Simulation summary

MoReSe4 (P-6m2) by PBE+D3(BJ) -> heat of formation -0.38 eV/atom
TiIrPd2Si4 (Pm, No. 6) by GGA-PBE (remark: doubtful: it includes the strain energy of another functional's geometry) -> heat of formation -0.46 eV/atom
tungsten disulfide (WS2), two-dimensional crystal by GGA-PBEsol -> heat of formation -0.71 eV/atom
lanthanum tantalate (LaTaO4) (P-4m2, No. 115) by rSCAN -> heat of formation -3.16 eV/atom
ZrMoSi4 (P2, No. 3) by r²SCAN -> heat of formation -0.43 eV/atom
In4Ga2P3As3 (Cm, No. 8) by PET-OMAD-S (machine-learned potential) -> heat of formation -0.23 eV/atom
alpha-silicon nitride by rSCAN (remark: doubtful: it includes the strain energy of another functional's geometry) -> heat of formation -1.34 eV/atom [lab value: formation enthalpy -828.9 kJ/mol (α)]
Li6O2ClBr (P4/mmm) by PBE+D3(BJ) (remark: doubtful: it includes the strain energy of another functional's geometry) -> heat of formation -1.89 eV/atom
B2 cobalt aluminide (Pm-3m, No. 221) by GGA-PBE -> heat of formation -0.61 eV/atom [lab value: formation enthalpy -0.564 eV/atom (298 K)]
Pb3S2Te (Cmcm, No. 63) by LDA -> heat of formation -0.48 eV/atom
ordered W0.5Mo0.5Te2, two-dimensional crystal by PET-MAD-S 1.6 (machine-learned potential) -> heat of formation -0.18 eV/atom
lanthanum lutetium oxide (LaLuO3) (P3m1, No. 156) by GGA-PBEsol (remark: doubtful: it includes the strain energy of another functional's geometry) -> heat of formation -3.54 eV/atom